When MgZnSe2 (P-4m2) is calculated with DFT-r2SCAN, the bulk modulus is 57 GPa.
When KC4 (Pmma) is calculated with r²SCAN+rVV10, the density is 2.54 g/cm³, the cohesive energy is 6.32 eV/atom and the states at Fermi level is 0.223 per eV per atom.
When the (110) surface of AcSCl (F-43m) is calculated with DFT-r2SCAN, the surface energy is 0.48 J/m².
When Sr3TaF11 (P21/c) is calculated with r²SCAN+rVV10, the energy of formation is -4.02 eV per atom.
When VNi20Al2B6 (Fm-3m) is calculated with DFT-r2SCAN, the energy of formation is -0.37 eV per atom.
We ran DFT-r2SCAN on the (001) surface of Rh2Ti3Cl18 (I4122) (remark: on (001), with the saddle 0.39 eV below the gas) and found that its barrier to splitting gaseous H2 in r2SCAN is 0 eV.
We ran DFT-r2SCAN on BaLaScOsSiO3 (P4/nmm) and found that its shear modulus is 66 GPa and its Young's modulus is 170 GPa.
When monoclinic dicopper tin trisulfide is calculated with r²SCAN+rVV10, the elongation of the equilibrium shape is 1.05, the flatness of the equilibrium shape is 1.04, the share of the equilibrium shape on its main form of face is 31 %, the mean surface energy of the equilibrium shape is 0.54 J/m², the formation energy of a 5 nm particle is -0.339 eV per atom and the sphericity of the equilibrium shape is 0.92.
We ran DFT-HSE06 on CsTh2P3 (P-3m1) and found that its computed least direct gap is 1.44 eV, its computed band gap with spin-orbit coupling is 1.31 eV, its density is 6.22 g/cm³ and its energy above competing phases is 23 meV/atom.
We ran r²SCAN+rVV10 on CsCuTe (Cmcm) and found that its density is 4.58 g/cm³, its energy above competing phases is 131 meV/atom and its cohesive energy is 3.08 eV/atom.
When Pb2La2O7 (Fd-3m) is calculated with DFT-r2SCAN, the net moment is 0.00 μB per atom.
We ran r²SCAN+U on Li2FeW3O12 (P-1) and found that its shear modulus is 54 GPa and its Young's modulus is 137 GPa.
We ran r²SCAN+U on the (110) surface of Sr3MnTi4O12 (P42/nmc) and found that its surface energy is 1.09 J/m².
When the (10-17) surface of MgZrSb2 (R-3m) is calculated with r²SCAN+rVV10, the surface energy is 0.73 J/m².
When the (101) surface of TaGa2Al (I4/mmm) is calculated with DFT-r2SCAN, the surface energy is 1.57 J/m².
We ran a search for hops corrected in HSE06 (with a learned potential, which alone relaxed some or all structures) on PbCuO2 (Imma) (ion: O, by: vacancy, directions: 3) and found that its migration barrier for O by vacancies in all three directions, by HSE06 is 0.87 eV.